DFT results

Si₂N₂O (Cmc2₁), antisite oxygen on the nitrogen sublattice (ON), net spin 0 μB at charge +1 and 1 μB at charge 0 / r2SCAN (remark: one charge is never the lowest (negative U); one vibration describes it poorly; from an extrapolated curve; such barriers missed their lab check, and real ones can be far lower) / classical capture barrier from the configuration-coordinate curves (electron capture at charge +1) 0.41 eV / Marcus capture barrier (electron capture at charge +1) 0.15 eV / Marcus capture barrier (hole capture at charge 0) 0.06 eV
monoclinic HfO₂, titanium–nitrogen defect pair (Ti_Hf–Nᵢ), net spin 0 μB at charge +3 and 1 μB at charge +2, in a metastable form at charge +3 / DD-r2SCAN (remark: from an extrapolated curve; such barriers missed their lab check, and real ones can be far lower) / classical capture barrier from the configuration-coordinate curves (electron capture at charge +3) 2.35 eV
bixbyite In₂O₃ (Ia-3), substitutional selenium impurity at the oxygen site (SeO), net spin 1 μB at charge +1 and 0 μB at charge 0 / HISS (remark: one charge is never the lowest (negative U); the host also self-traps holes; from an extrapolated curve; such barriers missed their lab check, and real ones can be far lower) / classical capture barrier from the configuration-coordinate curves (hole capture at charge 0) 0.21 eV
α-quartz SiO₂ (P3₂21), sulfur–hydrogen defect pair (S_O–Hᵢ), net spin 1 μB at charge 0 and 0 μB at charge -1, in a metastable form at charge -1 / HSE06 (remark: one charge is never the lowest (negative U); one vibration describes it poorly; such barriers missed their lab check, and real ones can be far lower) / classical capture barrier from the configuration-coordinate curves (electron capture at charge 0) 0.03 eV / Marcus capture barrier (electron capture at charge 0) 0.03 eV
4H-SiC, boron–magnesium defect pair (BC–MgSi), on the quasi-cubic site of C and the quasi-cubic site of Si, net spin 2 μB at charge +1 and 1 μB at charge 0, in a metastable form at charge 0 / DD-r2SCAN (remark: one charge is never the lowest (negative U); from an extrapolated curve; such barriers missed their lab check, and real ones can be far lower) / classical capture barrier from the configuration-coordinate curves (electron capture at charge +1) 0.26 eV
cubic Y2O3 (Ia-3), Ca on Y's site, on the Y site with 6 O neighbours at a mean 2.28 Å, net spin 2 μB at charge +1 and 1 μB at charge 0 / HSE06 (remark: the same atoms are lower as another defect; the carrier changes its orbital on the way; the host also self-traps holes; from an extrapolated curve; such barriers missed their lab check, and real ones can be far lower) / classical capture barrier from the configuration-coordinate curves (hole capture at charge 0) 0.11 eV / Marcus capture barrier (hole capture at charge 0) 0.12 eV
β-Si₃N₄, magnesium–titanium defect pair (MgSi–TiSi), net spin 0 μB at charge -2 and 1 μB at charge -3 / DD-r2SCAN (remark: the pair isn't bound at some charges; such barriers missed their lab check, and real ones can be far lower) / classical capture barrier from the configuration-coordinate curves (electron capture at charge -2) 0.20 eV / Marcus capture barrier (electron capture at charge -2) 0.18 eV
wurtzite GaN (P63mc), Li on Ga's site next to Zn on Ga's site, net spin 2 μB at charge +1 and 1 μB at charge 0 / DD-r2SCAN (remark: the carrier changes its orbital on the way; such barriers missed their lab check, and real ones can be far lower) / classical capture barrier from the configuration-coordinate curves (electron capture at charge +1) 0.89 eV / Marcus capture barrier (electron capture at charge +1) 0.94 eV / Marcus capture barrier (hole capture at charge 0) 0.00 eV
beta-Ga2O3 (C2/m), S on O's site next to a vacancy of Ga, on the Ga site with 4 O neighbours at a mean 1.84 Å and the O site with 3 Ga neighbours at a mean 1.87 Å, net spin 1 μB at charge +2 and 0 μB at charge +1, in a metastable form at charge +1 / HSE06 (remark: it has rearranged away from the named sites; one charge is never the lowest (negative U); the same atoms are lower as another defect; the host also self-traps holes; from an extrapolated curve; such barriers missed their lab check, and real ones can be far lower) / classical capture barrier from the configuration-coordinate curves (hole capture at charge +1) 0.48 eV
w-AlN, substitutional manganese impurity at the aluminum site (MnAl), net spin 2 μB at charge +2 and 3 μB at charge +1 / r2SCAN (remark: the carrier changes its orbital on the way; such barriers missed their lab check, and real ones can be far lower) / classical capture barrier from the configuration-coordinate curves (hole capture at charge +1) 0.01 eV / Marcus capture barrier (hole capture at charge +1) 0.01 eV
zinc-blende ZnS (F-43m), substitutional lead impurity at the zinc site (PbZn), net spin 0 μB at charge +2 and 1 μB at charge +1 / HISS (remark: from an extrapolated curve; such barriers missed their lab check, and real ones can be far lower) / classical capture barrier from the configuration-coordinate curves (electron capture at charge +2) 1.84 eV
diamond cubic Si (Fd-3m), aluminum–carbon defect pair (Al_Si–Cᵢ), net spin 0 μB at charge +1 and 1 μB at charge 0, in a metastable form at charge 0 / DD-r2SCAN (remark: it has rearranged away from the named sites; the same atoms are lower as another defect; from an extrapolated curve; such barriers missed their lab check, and real ones can be far lower) / classical capture barrier from the configuration-coordinate curves (electron capture at charge +1) 1.64 eV
tetragonal SrTiO₃, titanium-site vacancy (VTi), net spin 1 μB at charge -1 and 0 μB at charge -2, in a metastable form at charge -2 / HSE06 (remark: one charge is never the lowest (negative U); depends on the cell's size; may include a distortion of the host itself; such barriers missed their lab check, and real ones can be far lower) / classical capture barrier from the configuration-coordinate curves (electron capture at charge -1) 0.00 eV / Marcus capture barrier (electron capture at charge -1) 0.00 eV / Marcus capture barrier (hole capture at charge -2) 0.02 eV
diamond-cubic Ge (Fd-3m), In on Ge's site next to In on Ge's site, net spin 1 μB at charge -1 and 0 μB at charge -2 / DD-r2SCAN (remark: the pair isn't bound at some charges; from an extrapolated curve; such barriers missed their lab check, and real ones can be far lower) / classical capture barrier from the configuration-coordinate curves (hole capture at charge -2) 0.51 eV
zinc-blende GaAs (F-43m), substitutional silver impurity at the gallium site (AgGa), net spin 1 μB at charge -1 and 0 μB at charge -2 / HISS (remark: from an extrapolated curve; such barriers missed their lab check, and real ones can be far lower) / classical capture barrier from the configuration-coordinate curves (hole capture at charge -2) 0.68 eV
alpha-Al₂O₃ (R-3c), substitutional molybdenum impurity at the aluminum site (MoAl), net spin 1 μB at charge -2 and 0 μB at charge -3 / r2SCAN (remark: one charge would lose its carrier to a band; such barriers missed their lab check, and real ones can be far lower) / classical capture barrier from the configuration-coordinate curves (electron capture at charge -2) 0.27 eV / Marcus capture barrier (electron capture at charge -2) 0.27 eV
monoclinic ZrO2 (P21/c), Cl on O's site, on the O site with 3 Zr neighbours at a mean 2.09 Å, net spin 0 μB at charge +3 and 1 μB at charge +2, in a metastable form at charge +2 / DD-r2SCAN (remark: it has rearranged away from the named sites; the same atoms are lower as another defect; one charge is never the lowest (negative U); one vibration describes it poorly; from an extrapolated curve; such barriers missed their lab check, and real ones can be far lower) / classical capture barrier from the configuration-coordinate curves (electron capture at charge +3) 0.22 eV / Marcus capture barrier (electron capture at charge +3) 0.36 eV
zinc-blende SiGe (F-43m), Ag on Si's site, an ordered alloy, net spin 2 μB at charge -1 and 1 μB at charge -2 / HISS (remark: the spin is unsure; from an extrapolated curve; such barriers missed their lab check, and real ones can be far lower) / classical capture barrier from the configuration-coordinate curves (electron capture at charge -1) 0.05 eV / classical capture barrier from the configuration-coordinate curves (hole capture at charge -2) 1.93 eV
CuAu-I ordered InGaAs2 (P-4m2), Ti on Ga's site, net spin 0 μB at charge +1 and 1 μB at charge 0 / HISS (remark: a lower electronic state was found; one charge would lose its carrier to a band; such barriers missed their lab check, and real ones can be far lower) / classical capture barrier from the configuration-coordinate curves (electron capture at charge +1) 0.89 eV / Marcus capture barrier (electron capture at charge +1) 0.85 eV / classical capture barrier from the configuration-coordinate curves (hole capture at charge 0) 0.09 eV / Marcus capture barrier (hole capture at charge 0) 0.09 eV
C (Fd-3m), vacancy–vacancy defect pair (VC–VC), net spin 0 μB at charge +2 and 1 μB at charge +1 / DD-r2SCAN (remark: such barriers missed their lab check, and real ones can be far lower) / classical capture barrier from the configuration-coordinate curves (hole capture at charge +1) 0.01 eV / Marcus capture barrier (hole capture at charge +1) 0.01 eV
cassiterite (SnO₂), substitutional silicon impurity at the tin site (SiSn), net spin 1 μB at charge +1 and 0 μB at charge 0 / DD-r2SCAN (remark: the carrier changes its orbital on the way; such barriers missed their lab check, and real ones can be far lower) / classical capture barrier from the configuration-coordinate curves (electron capture at charge +1) 0.42 eV / Marcus capture barrier (electron capture at charge +1) 0.45 eV / Marcus capture barrier (hole capture at charge 0) 0.00 eV
ordered Hf₀.₅Zr₀.₅O₂ (Pc), substitutional sulfur impurity at the oxygen site (SO), on the O site with 2 Hf + 2 Zr neighbours at a mean 2.19 Å, net spin 0 μB at charge +4 and 1 μB at charge +3, in a metastable form at charge +3 / HSE06 (remark: it has rearranged away from the named sites; one charge is never the lowest (negative U); the carrier changes its orbital on the way; one vibration describes it poorly; from an extrapolated curve; such barriers missed their lab check, and real ones can be far lower) / classical capture barrier from the configuration-coordinate curves (electron capture at charge +4) 0.00 eV
wurtzite ZnO, silver–vacancy defect pair (AgZn–VZn), net spin 0 μB at charge -1 and 1 μB at charge -2 / HSE06 (remark: such barriers missed their lab check, and real ones can be far lower) / classical capture barrier from the configuration-coordinate curves (electron capture at charge -1) 0.16 eV / Marcus capture barrier (electron capture at charge -1) 0.19 eV / classical capture barrier from the configuration-coordinate curves (hole capture at charge -2) 0.21 eV / Marcus capture barrier (hole capture at charge -2) 0.13 eV